Calculated properties

Formula; Symmetry; System; Method; Result
luzonite Cu3AsS4; -; Te_Cu defect (site 1 of 2), substitution level 1/12; PET-OMat-S (machine-learned potential); substitution energy 1.97 eV
MgHf5Ir6; No. 71; (001) surface, 19.6 Å slab; DFT (r2SCAN); surface energy 2.11 J/m²
Pd2AgCu3; P4/mmm; -; TM; density of states within about 0.2 eV of the Fermi level 0.248 states/eV per atom
Zr4CuAs; No. 124; (101) surface, 4.1 Å slab; DFT (r2SCAN); density of states within about 0.2 eV of the Fermi level 1.046 states/eV per atom